DFT results

Sb diffusion in bulk fcc Rh by RPBE (remark: the same calculation in r2SCAN missed its lab check) → relative energy of substitutional Sb, referenced to the most stable Sb state there 0.00 eV, energy of the Sb–vacancy complex on Rh sites above the most stable Sb configuration there 1.30 eV
orthorhombic HfO2(100) on amorphous SiO2, Hf atom (bonded to 1 H at 1.95 Å and 7 O at 2.02 to 2.35 Å; bonded to the added H; 1.0 Å into the orthorhombic HfO2 from the interface) at interstitial H (charge -1; 1.1 Å into the orthorhombic HfO2 from the interface) in a stack by hybrid DFT (HSE06) (remark: one small model of the interface) → ground-state intrinsic atomic orbital (IAO) charge on the hafnium atom 1.48 e
hafnium-doped wurtzite Al0.75Sc0.25N (6.25% of the cation sites) with 2.08% compensating cation vacancies, (0001) film at +1% biaxial strain, one quasi-random Al32Sc12Hf3N48 cell, lowest unconstrained path found for polarization reversal in 48 formula units by r2SCAN+rVV10 (remark: not checked against measurements) → energy barrier for polarization reversal 42.1 meV per formula unit
Al(Me-amd)(CH3)2 adsorbed on Al/Cu-terminated η2-CuAl(001) (axes b < c < a), Me-amd: N,N'-dimethylacetamidinate by RPBE//rev-vdW-DF2 (remark: the same calculation in rev-vdW-DF2 missed its lab check) → adsorption energy (negative values indicate binding) -0.10 eV, E_f (vs. Al(s), CH4(g), NH3(g), H2(g)) 5.54 eV